Computed values

Y8P3Te4Se (R-3m) / r²SCAN+rVV10 / R(450 nm): 26 % / R(550 nm): 25 % / R(633 nm): 25 % / R(650 nm): 26 %
CaGe3 (I4/mmm, No. 139) / r2SCAN / ε″ (interband, 3 eV): 14 / ε″ (interband, 5 eV): 5.9
Hf3Al (Pm-3m, No. 221) / r2SCAN (remark: metallic, and in good metals electrons carry most of the heat) / Pugh's ratio B/G: 1.60 / longitudinal sound velocity vL: 4.23 km s⁻¹ / transverse acoustic velocity: 2.47 km s⁻¹ / average speed of sound: 2.74 km s⁻¹ / characteristic Debye temperature Θ: 300 K / minimal lattice thermal conductivity (k_min): 0.69 W/mK
ScMgGa2 (Cmcm, No. 63) / r2SCAN / unscreened intraband plasma energy: 4.25 eV / lowest principal unscreened plasma frequency: 4.03 eV / lowest plasmon excitation energy: 13.81 eV / αs (opaque sample): 43 % / daylight transmission at 10 nm thickness: 22 % / hyperbolic bandwidth: 0.00 eV